We ran PET-OMAD-S (machine-learned potential) on InBi2 (space group P6/mmm) and found that its atomic volume is 30 A^3/atom.
We ran r²SCAN on Sr2MgSn3 (space group Cm) and found that its θD from the mean sound velocity is 194.8 K.
We ran PBEsol on AgTl5 (space group I4/mcm) and found that its atomic volume is 27 A^3/atom.
When Y5Ti3N8 (space group R-3m) (+1.6% uniaxial strain along [1-100]) is calculated with HSE06, the atomic volume is 12 A^3/atom.
When 1T-Sc2CCl2 is calculated with rVV10, the VRH shear modulus G is 27.15 GPa, the VRH-averaged elastic modulus E is 68.95 GPa, the single-crystal elastic constant C11 is 167.8 GPa, the single-crystal elastic constant C12 is 43.07 GPa and the single-crystal elastic constant C13 is 13.01 GPa.
We ran r²SCAN on Cd2AuZn3 (space group R-3m) and found that its cell parameter a is 5.317 Å, its length of lattice vector c is 12.59 Å, its calculated density is 9.987 g cm⁻³, its average nearest-neighbour interatomic distance is 2.749 Å, its shortest Cd nearest-neighbour distance is 3.046 Å and its longest Cd–neighbour distance in the first coordination sphere is 3.249 Å.
When α-SnSe (space group Pnma) (+1.12% shear strain between [010] and [001]) is calculated with HSE06, the calculated smallest valence-to-conduction band gap at the same k-point is 1.408 eV. When unstrained SnSe (Pnma) is measured, the smallest direct gap is 1.3 eV (bulk).
When C7H8Te (space group P21) (on the lattice of C7H8Se) is calculated with r2SCAN+rVV10, the orientationally averaged effective hole mass (harmonic average) is 2.024 m0.
We ran G0W0+BSE on TiGa2F8 (space group C2/m) and found that its Eb (lowest direct exciton) is 1.395 eV, its first bright exciton energy EX is 3.739 eV and its index of refraction at 589 nm (excitons included) is 1.679.
We ran r2SCAN+D3(BJ) on Sb4Te2S (space group R-3m) and found that its atomic volume is 30 A^3/atom.
We ran MACE-MPA-0 (machine-learned potential) on AlGaP2Te4Se4 (space group P1) (+1% uniaxial strain along [100]) and found that its atomic volume is 32 A^3/atom.
When elemental fluorine (space group R-3m) is calculated with LDA, the CBM effective mass is 1.87 m0.